Compound & Symmetry & Case & Theory & Computed VBM–CBM gap [eV] \\
\hline
CdZnO2 & Pmn21 & - & r2SCAN & 0.53 \\
HfZrZn & - & (110)-oriented slab, ~9 Å thick & PBE & 0.00 \\
monoclinic HfMoAs$_4$ (010) & Cm & film thickness 10.1 Å & PBE & 0.00 \\
tetragonal SnHfO$_4$ & I4$_1$md & - & r2SCAN & 3.03 \\